Calculated properties

Q: What does r²SCAN+rVV10 give for Nd2BiN [P4/nmm]?
A: The bulk modulus K is 70 GPa.